Simulation summary

the reaction CHCHCHCHC(C)O* + O* → CCHCHCHC(C)O* + OH* on Ir(211) / rev-vdW-DF2 (remark: this method missed its lab check; a much lower path may exist) / transition-state energy relative to the separately adsorbed reactants: 1.98 eV
reaction Ni(dmap)* + O* → Ni(CH3N(CH2)CH2CH(CH3)O)* + OH* on Ni(111), dmap: 1-dimethylamino-2-propoxide / rev-vdW-DF2 (remark: this method missed its lab check) / transition-state energy relative to the separately adsorbed reactants: 1.51 eV
the reaction TiCpCl2* + AlH(CH3)2Cl* → Ti(CH3)CpCl2* + AlH(CH3)Cl* on Al-terminated Al3Ti(110) / rev-vdW-DF2 (remark: this method missed its lab check; a much lower path may exist) / transition-state energy relative to the separately adsorbed reactants: 2.00 eV
CH3CHC* + O* -> CH2CHC* + OH* on Co (0001) / r²SCAN+rVV10//rev-vdW-DF2 (remark: the same calculation in rev-vdW-DF2 missed its lab check) / transition-state energy relative to the separately adsorbed reactants: 1.02 eV
conversion of AlCl* + H* to Al* + HCl* over the rhodium (111) surface / rev-vdW-DF2 (remark: this method missed its lab check) / transition-state energy relative to the separately adsorbed reactants: 2.07 eV
the reaction Ti(CH3CH(CH3)O)N* + H* → TiN* + CH3CH(CH3)OH* on N/Ti-terminated TiN(100) / r²SCAN+rVV10//rev-vdW-DF2 (remark: the same calculation in rev-vdW-DF2 missed its lab check; the saddle is only one stage's, and another may be higher; DFT didn't follow the whole path) / transition-state energy relative to the separately adsorbed reactants: 2.24 eV
reaction NiCl* + H* → Ni* + HCl* on Ni-terminated δ-Ni2Si(100) (axes b < a < c) / optB88-vdW//rev-vdW-DF2 (remark: the same calculation in rev-vdW-DF2 missed its lab check; the saddle is mainly another motion than the bond's breaking) / transition-state energy relative to the separately adsorbed reactants: 1.21 eV
cyclo[C(CHCH)CH(O)CHCHCHCH]* + O* → cyclo[C(CHC)CH(O)CHCHCHCH]* + OH* on Ru(10-11) / rev-vdW-DF2 (remark: this method missed its lab check) / transition-state energy relative to the separately adsorbed reactants: 1.26 eV
elementary step TiCl4* + AlH3* → AlH3Cl* + TiCl3* on the Al-terminated (110) surface of γ-TiAl / rev-vdW-DF2 (remark: this method missed its lab check) / transition-state energy relative to the separately adsorbed reactants: 0.42 eV
the reaction MoO2Cl2* + SiH3* → MoO2Cl* + SiH3Cl* on Mo/Si-terminated tetragonal MoSi2(110) / r²SCAN+rVV10//rev-vdW-DF2 (remark: the same calculation in rev-vdW-DF2 missed its lab check) / transition-state energy relative to the separately adsorbed reactants: 0.78 eV
MoO(OH)I2* + H* -> MoOI2* + H2O* on Mo (321) / rev-vdW-DF2 (remark: this method missed its lab check; a bond is so stretched that an adsorbate may be little more than its pieces; the path may rise further; the barrier may be far too high, as the path may not begin at the reactant's lowest pose; only an estimate, as no saddle converged) / transition-state energy relative to the separately adsorbed reactants: 1.91 eV
Ta(NH2)I* + H* → Ta(NH2)* + HI* on the N-terminated ε-TaN(10-11) surface / RPBE//rev-vdW-DF2 (remark: only an estimate, as no saddle converged; the top lies below the separated reactants or products) / transition-state energy relative to the separately adsorbed reactants: 2.53 eV